Calculated properties

TlSe-type thallium indium selenide by HSE06 => theoretical E_gap 1.21 eV; vs measured: band gap 1.1 eV
In2GaP3 (P3m1), +2% biaxial strain in the (0001) plane by HSE06@PBE (remark: doubtful: a single step from semilocal orbitals may not be sound here) => theoretical E_gap 0.80 eV
calcium nitride chloride (Ca2NCl) (R-3m), uniaxial strain ε = -1% along [0001] by HSE06@PBE => theoretical E_gap 3.66 eV
GeSnS2Se2, nanosheet by GLLB-SC => theoretical E_gap 0.98 eV
TiPtSi (F-43m), +1% uniaxial strain along [001] by GW (G₀W₀@PBEsol) => theoretical E_gap 1.23 eV
In3GaO6 (R3), (0001) in-plane biaxial strain of +2% by PBE => theoretical E_gap 0.90 eV
Rb3TaSe4 (I-42m), with the lattice vectors of Rb3VSe4 by PBE => theoretical E_gap 2.32 eV
B1 sodium fluoride by PBE => theoretical E_gap 6.09 eV; vs measured: band gap 11.6 eV (NaCl structure)
pyrochlore La2Ti2O7 (Fd-3m), +2% biaxial strain in the (001) plane, other dimensions held by HSE06 => theoretical E_gap 4.27 eV; vs measured: unstrained La2Ti2O7 (monoclinic perovskite, P21): band gap 3.8 eV
3R graphite (carbon), (0001) in-plane biaxial strain of -2% by LDA => theoretical E_gap 0.00 eV; vs measured: unstrained C (diamond, Fd-3m): band gap 5.47 eV (300 K)
SnGeSc4Te8 (C222), (001) in-plane biaxial strain of +1% by PBE => theoretical E_gap 0.26 eV
TiWN2 (P4/mmm) by PBEsol => theoretical E_gap 0.00 eV